Calculated properties

| Formula | Symmetry | Functional | E_form [eV atom⁻¹] |
|---|---|---|---|
| CaScPt2 | Fm-3m | DFT (PBEsol) | -0.96 |
| ordered Zr0.25Ti0.75H | Cmmm | DFT (PBEsol) | -0.43 |
| SrAl2P2 | P63/mmc | r2SCAN+rVV10 | -0.86 |
| TlAsS2 | Cc | r2SCAN+rVV10 | -0.31 |
| HfSBr2 | Immm | r2SCAN+rVV10 | -1.46 |
| Cu3Cl4 | I-42m | DFT (r2SCAN) | -0.69 |
| TiMnAl2 | P4/mmm | DFT (r2SCAN) | -0.37 |
| KIF6 | R-3m | vdW-DF3-opt2 | -2.04 |